First-principles data

indium zinc oxide (amorphous, 5 In per 1 Zn), O atom (bonded to 3 In and 1 Zn; 3.21 Å from the defect) at interstitial H (charge +1; as a hydroxyl; nearest metals Zn at 2.5 Å, In at 2.6 Å, In at 2.6 Å, In at 3.0 Å and Zn at 3.2 Å) by DFT-r2SCAN (remark: not checked against measurements; a learned potential made the glass; without the cell's charged background, about 0.2 eV higher per unit of positive charge; with the core hole its sign may differ) => initial-state O 1s binding energy relative to the average for oxygen in the defect-free film 0.10 eV, change in the atom's initial-state O 1s binding energy on introducing the defect 0.07 eV
gallium zinc oxide (amorphous, 5 Ga per 1 Zn), O atom (bonded to 2 Ga and 1 Zn; 2.51 Å from the defect) at an O vacancy holding one H (charge +1; as H on metal; the missing O was bonded to 2 Ga and 1 Zn; nearest metals Ga at 1.6 Å, Zn at 2.3 Å, Ga at 2.8 Å, Ga at 2.8 Å and Ga at 3.2 Å) by DFT-r2SCAN (remark: not checked against measurements; a learned potential made the glass; without the cell's charged background, about 0.2 eV higher per unit of positive charge; with the core hole its sign may differ) => initial-state O 1s binding energy relative to the average for oxygen in the defect-free film 0.38 eV, change in the atom's initial-state O 1s binding energy on introducing the defect 0.43 eV
amorphous In-Ga-Zn oxide (In:Ga:Zn = 2:3:1), O atom (bonded to 3 Ga; 3.32 Å from the defect) at an O vacancy holding one H (charge -1; as H on metal; the missing O was bonded to 1 In, 2 Ga and 1 Zn; nearest metals Zn at 1.6 Å, Ga at 2.0 Å, Ga at 2.1 Å, In at 2.5 Å and Ga at 2.9 Å) by DFT-r2SCAN (remark: not checked against measurements; a learned potential made the glass; it may ionize in a larger cell; metals trap two of the electrons, and in HSE06 such forms are almost never as stable as charge +1; without the cell's charged background, about 0.2 eV higher per unit of positive charge; with the core hole its sign may differ) => initial-state O 1s binding energy relative to the average for oxygen in the defect-free film 0.31 eV, change in the atom's initial-state O 1s binding energy on introducing the defect 0.10 eV
gallium zinc oxide (amorphous, 1 Ga per 1 Zn), O atom (bonded to 4 Zn; 2.98 Å from the defect) at an O vacancy holding one H (charge +1; as H on metal; the missing O was bonded to 1 Ga and 3 Zn; nearest metals Ga at 1.9 Å, Zn at 2.1 Å, Zn at 2.7 Å, Ga at 2.8 Å and Zn at 3.1 Å) by DFT-r2SCAN (remark: not checked against measurements; a learned potential made the glass; without the cell's charged background, about 0.2 eV higher per unit of positive charge; with the core hole its sign may differ) => initial-state O 1s binding energy relative to the average for oxygen in the defect-free film 0.62 eV, change in the atom's initial-state O 1s binding energy on introducing the defect 0.19 eV
amorphous In-Ga-Zn oxide (In:Ga:Zn = 1:2:1), O atom (bonded to 2 In, 1 Ga and 1 Zn; to 2 In and 1 Ga without the defect; 2.66 Å from the defect) at interstitial H (charge -1; as H on metal; nearest metals Zn at 1.7 Å, Ga at 1.9 Å, Zn at 2.4 Å, Ga at 2.5 Å and In at 3.4 Å) by DFT-r2SCAN (remark: not checked against measurements; a learned potential made the glass; usually not the lowest form at this charge; without the cell's charged background, about 0.2 eV higher per unit of positive charge; with the core hole its sign may differ) => initial-state O 1s binding energy relative to the average for oxygen in the defect-free film 0.18 eV, change in the atom's initial-state O 1s binding energy on introducing the defect 0.22 eV
indium gallium oxide (amorphous, 1 In per 5 Ga), O atom (bonded to 1 In and 2 Ga; 2.74 Å from the defect) at interstitial H (charge +1; as a hydroxyl; nearest metals Ga at 2.2 Å, Ga at 2.5 Å, In at 2.6 Å, Ga at 2.8 Å and Ga at 3.0 Å) by DFT-r2SCAN (remark: not checked against measurements; a learned potential made the glass; without the cell's charged background, about 0.2 eV higher per unit of positive charge; with the core hole its sign may differ) => initial-state O 1s binding energy relative to the average for oxygen in the defect-free film -0.31 eV, change in the atom's initial-state O 1s binding energy on introducing the defect -0.04 eV
amorphous In2O3, O atom (bonded to 4 In; to 3 In without the defect; 3.67 Å from the defect) at an O vacancy (charge 0; the missing O was bonded to 3 In; nearest metals In at 1.9 Å, In at 2.0 Å, In at 2.3 Å, In at 2.5 Å and In at 3.4 Å) by DFT-r2SCAN (remark: not checked against measurements; a learned potential made the glass; it may ionize in a larger cell; includes a lasting rearrangement of the glass; with the core hole its sign may differ) => initial-state O 1s binding energy relative to the average for oxygen in the defect-free film 0.46 eV, change in the atom's initial-state O 1s binding energy on introducing the defect 0.70 eV
amorphous In-Zn oxide (In:Zn = 1:1), O atom (bonded to 4 Zn; 2.55 Å from the defect) at an O vacancy with one H 2.2 Å away (charge -1; as H on metal; the missing O was bonded to 2 In and 1 Zn; the metals nearest to the vacant site are Zn at 1.7 Å, In at 1.7 Å, In at 1.9 Å, Zn at 3.1 Å and Zn at 3.5 Å) by DFT-r2SCAN (remark: not checked against measurements; a learned potential made the glass; it may ionize in a larger cell; metals trap two of the electrons, and in HSE06 such forms are almost never as stable as charge +1; without the cell's charged background, about 0.2 eV higher per unit of positive charge; with the core hole its sign may differ) => initial-state O 1s binding energy relative to the average for oxygen in the defect-free film 0.32 eV, change in the atom's initial-state O 1s binding energy on introducing the defect -0.07 eV
indium zinc oxide (amorphous, 1 In per 2 Zn), O atom (bonded to 4 Zn; 3.91 Å from the defect) at an O vacancy with one H 3.9 Å away (charge -1; as H on metal; the missing O was bonded to 1 In and 3 Zn; the metals nearest to the vacant site are In at 1.7 Å, Zn at 1.8 Å, In at 2.4 Å, In at 2.5 Å and Zn at 3.2 Å) by DFT-r2SCAN (remark: not checked against measurements; a learned potential made the glass; it may ionize in a larger cell; metals trap two of the electrons, and in HSE06 such forms are almost never as stable as charge +1; includes a lasting rearrangement of the glass; without the cell's charged background, about 0.2 eV higher per unit of positive charge; with the core hole its sign may differ) => initial-state O 1s binding energy relative to the average for oxygen in the defect-free film 0.43 eV, change in the atom's initial-state O 1s binding energy on introducing the defect 0.04 eV
gallium zinc oxide (amorphous, 2 Ga per 1 Zn), O atom (bonded to 2 Ga and 2 Zn; 3.40 Å from the defect) at interstitial H (charge +1; as a hydroxyl; nearest metals Zn at 2.4 Å, Ga at 2.4 Å, Ga at 2.5 Å, Zn at 2.6 Å and Ga at 2.7 Å) by DFT-r2SCAN (remark: not checked against measurements; a learned potential made the glass; without the cell's charged background, about 0.2 eV higher per unit of positive charge; with the core hole its sign may differ) => initial-state O 1s binding energy relative to the average for oxygen in the defect-free film 0.07 eV, change in the atom's initial-state O 1s binding energy on introducing the defect 0.15 eV
amorphous 2:1:2 indium-gallium-zinc oxide, O atom (bonded to 2 In and 1 Ga; 3.11 Å from the defect) at an O vacancy holding one H (charge +1; as H on metal; the missing O was bonded to 1 In, 1 Ga and 1 Zn; nearest metals Ga at 1.7 Å, In at 2.3 Å, Zn at 2.4 Å, In at 3.3 Å and Zn at 3.3 Å) by DFT-r2SCAN (remark: not checked against measurements; a learned potential made the glass; without the cell's charged background, about 0.2 eV higher per unit of positive charge; with the core hole its sign may differ) => initial-state O 1s binding energy relative to the average for oxygen in the defect-free film 0.03 eV, change in the atom's initial-state O 1s binding energy on introducing the defect 0.05 eV
indium gallium oxide (amorphous, 1 In per 2 Ga), O atom (of a hydroxyl; neighbours Ga at 1.91 Å (which has 5 O), Ga at 2.07 Å (5 O), In at 2.31 Å (6 O); H at 1.003 Å; 1.0 Å from the defect) at interstitial H (charge +1; as a hydroxyl; nearest metals Ga at 2.3 Å, Ga at 2.5 Å, Ga at 2.6 Å, In at 2.8 Å and In at 2.9 Å) by DFT-r2SCAN (remark: not checked against measurements; a learned potential made the glass; without the cell's charged background, about 0.2 eV higher per unit of positive charge; with the core hole its sign may differ) => initial-state O 1s binding energy relative to the average for oxygen in the defect-free film 1.13 eV, change in the atom's initial-state O 1s binding energy on introducing the defect 1.62 eV
amorphous In-Zn oxide (In:Zn = 1:3), O atom (bonded to 1 In and 2 Zn; 3.08 Å from the defect) at an O vacancy holding two H (charge 0; as two H on metals; the missing O was bonded to 4 Zn; nearest metals Zn at 1.7 Å, Zn at 2.0 Å, Zn at 2.5 Å, Zn at 3.1 Å and Zn at 3.4 Å) by DFT-r2SCAN (remark: not checked against measurements; a learned potential made the glass; includes a lasting rearrangement of the glass; with the core hole its sign may differ) => initial-state O 1s binding energy relative to the average for oxygen in the defect-free film -0.36 eV, change in the atom's initial-state O 1s binding energy on introducing the defect -0.11 eV
indium gallium oxide (amorphous, 2 In per 1 Ga), O atom (bonded to 3 In and 1 Ga; 2.89 Å from the defect) at an O vacancy with one H 4.4 Å away (charge +1; as H on metal; the missing O was bonded to 1 In and 2 Ga; the metals nearest to the vacant site are Ga at 2.1 Å, Ga at 2.5 Å, In at 2.7 Å, In at 3.1 Å and Ga at 3.2 Å) by DFT-r2SCAN (remark: not checked against measurements; a learned potential made the glass; without the cell's charged background, about 0.2 eV higher per unit of positive charge; with the core hole its sign may differ) => initial-state O 1s binding energy relative to the average for oxygen in the defect-free film 0.27 eV, change in the atom's initial-state O 1s binding energy on introducing the defect 0.01 eV
amorphous In-Ga-Zn oxide (In:Ga:Zn = 4:1:1), O atom (bonded to 3 In and 1 Ga; 2.52 Å from the defect) at interstitial H (charge -1; as a hydroxyl; nearest metals Zn at 2.3 Å, In at 2.6 Å, In at 2.6 Å, Zn at 2.9 Å and In at 3.0 Å) by DFT-r2SCAN (remark: not checked against measurements; a learned potential made the glass; it may ionize in a larger cell; metals trap two of the electrons, and in HSE06 such forms are almost never as stable as charge +1; without the cell's charged background, about 0.2 eV higher per unit of positive charge; with the core hole its sign may differ) => initial-state O 1s binding energy relative to the average for oxygen in the defect-free film 0.47 eV, change in the atom's initial-state O 1s binding energy on introducing the defect -0.04 eV
a-Ga2O3, O atom (bonded to 3 Ga; 3.12 Å from the defect) at an O vacancy holding one H (charge +1; as H on metal; the missing O was bonded to 3 Ga; nearest metals Ga at 1.7 Å, Ga at 1.9 Å, Ga at 2.8 Å, Ga at 2.9 Å and Ga at 3.2 Å) by DFT-r2SCAN (remark: not checked against measurements; a learned potential made the glass; without the cell's charged background, about 0.2 eV higher per unit of positive charge; with the core hole its sign may differ) => initial-state O 1s binding energy relative to the average for oxygen in the defect-free film -0.96 eV, change in the atom's initial-state O 1s binding energy on introducing the defect -0.01 eV
indium zinc oxide (amorphous, 2 In per 1 Zn), O atom (bonded to 3 In and 1 Zn; 2.78 Å from the defect) at an O vacancy with one H 3.3 Å away (charge -1; as H on metal; the missing O was bonded to 3 In and 1 Zn; the metals nearest to the vacant site are In at 1.8 Å, In at 1.9 Å, In at 2.0 Å, In at 3.4 Å and In at 3.5 Å) by DFT-r2SCAN (remark: not checked against measurements; a learned potential made the glass; metals trap two of the electrons, and in HSE06 such forms are almost never as stable as charge +1; without the cell's charged background, about 0.2 eV higher per unit of positive charge; with the core hole its sign may differ) => initial-state O 1s binding energy relative to the average for oxygen in the defect-free film 0.56 eV, change in the atom's initial-state O 1s binding energy on introducing the defect 0.34 eV
amorphous 1:4:1 indium-gallium-zinc oxide, O atom (bonded to 2 Ga and 1 Zn; 3.88 Å from the defect) at an O vacancy (charge 0; the missing O was bonded to 3 Ga; nearest metals Ga at 1.2 Å, Ga at 1.7 Å, Ga at 3.0 Å, Zn at 3.1 Å and Ga at 3.5 Å) by DFT-r2SCAN (remark: not checked against measurements; a learned potential made the glass; with the core hole its sign may differ) => initial-state O 1s binding energy relative to the average for oxygen in the defect-free film -0.02 eV, change in the atom's initial-state O 1s binding energy on introducing the defect -0.07 eV
amorphous 1:3:2 indium-gallium-zinc oxide, O atom (bonded to 1 In, 1 Ga and 1 Zn; 2.94 Å from the defect) at an O vacancy with one H 3.8 Å away (charge -1; as H on metal; the missing O was bonded to 3 Ga; the metals nearest to the vacant site are Ga at 1.4 Å, In at 2.1 Å, Zn at 2.4 Å, Ga at 3.3 Å and Ga at 3.4 Å) by DFT-r2SCAN (remark: not checked against measurements; a learned potential made the glass; metals trap two of the electrons, and in HSE06 such forms are almost never as stable as charge +1; without the cell's charged background, about 0.2 eV higher per unit of positive charge; with the core hole its sign may differ) => initial-state O 1s binding energy relative to the average for oxygen in the defect-free film -0.29 eV, change in the atom's initial-state O 1s binding energy on introducing the defect -0.11 eV
amorphous In-Zn oxide (In:Zn = 1:5), O atom (bonded to 4 Zn; 3.79 Å from the defect) at an O vacancy holding two H (charge 0; as two H on metals; the missing O was bonded to 2 In and 2 Zn; nearest metals Zn at 2.1 Å, Zn at 2.1 Å, In at 2.2 Å, In at 2.8 Å and Zn at 3.2 Å) by DFT-r2SCAN (remark: not checked against measurements; a learned potential made the glass; with the core hole its sign may differ) => initial-state O 1s binding energy relative to the average for oxygen in the defect-free film -0.15 eV, change in the atom's initial-state O 1s binding energy on introducing the defect -0.17 eV